[PBEsol on HSE06 geometries] theta-Al2O3, substitutional fluorine impurity at the oxygen site complexed with a substitutional magnesium impurity at the aluminum site, charge -1, spin 1/2, on the O site with 3 Al at a mean 1.83 Å and the Al site with 6 O at a mean 1.93 Å, about C1 symmetry, nucleus: Al with 4 O at 1.74 to 1.84 Å, 2.63 Å from the atom with the most spin (remark: this charge is never the stable one; the isotropic part lacks core polarization): ²⁷Al Fermi contact coupling A_iso = 153 MHz, b(²⁷Al) = (A_∥ − A_iso)/2 = 10.6 MHz
[r2SCAN on HSE06 geometries] wurtzite AlN [P63mc], Zr on Al's site next to a vacancy of Al, charge -1, spin 1/2, about C1 symmetry, nucleus: Al with 4 N at 1.86 to 1.89 Å, 1.89 Å from the atom with the most spin (remark: the isotropic part lacks core polarization): ²⁷Al Fermi contact coupling A_iso = -25.6 MHz, b(²⁷Al) = (A_∥ − A_iso)/2 = 0.99 MHz